First-principles data

When VIr$_3$(0001) surface in P6$_3$/mmc, #194 (6.5 Å film) is calculated with BLYP, the calculated band-gap energy is 0.00 eV.